Task: estimate the hybrid DFT (HSE06) result for Nb on Hf's site next to Si on Hf's site in monoclinic HfO2 (space group P21/c) (charge -1, spin 1, about C1 symmetry, nucleus: Hf with 7 O at 2.04 to 2.27 Å, 3.3 Å from the atom with the most spin).
Answer: net spin on the atom (in its Voronoi cell) 0.004 electrons and net d spin on the atom (in its PAW sphere) 0.003 electrons

Q: What does r²SCAN on HSE06 geometries give for the Mg_Si–As_Si center in 4H-silicon carbide (4H polytype, charge +1, spin 1, on the hexagonal site of Si and the quasi-cubic site of Si, about Cs symmetry, nucleus: C with 4 Si at 1.88 to 1.89 Å, 2.88 Å from the atom with the most spin, mean of 2 alike)?
A: The net spin on the atom (in its Voronoi cell) is 0.062 electrons.